DFT results

When the reaction Ga(CH3)2* + H* → GaCH3* + CH4(g) (elimination from an adsorbed fragment; the group's CH3 leaves with the other site's H, and its Ga atom bonds to that site) at two bonded surface atoms (Si-Ga(CH3)2 and Si-H) on (110)-oriented Si with an otherwise H-saturated surface (1.25 nm² cell) is calculated with transition-state theory on HSE06-D3(BJ)//r²SCAN+rVV10 with a ωB97M-V cluster correction (remark: not checked against measurements), the log_10 of the elementary rate constant k in s⁻¹ for passage over the barrier at T = 400 °C is -4.4, the log_10 of the elementary rate constant k in s⁻¹ for passage over the barrier at T = 600 °C is -0.4, the log_10 of the elementary rate constant k in s⁻¹ for passage over the barrier at T = 800 °C is 2.1 and the log_10 of the elementary rate constant k in s⁻¹ for passage over the barrier at T = 1000 °C is 3.8.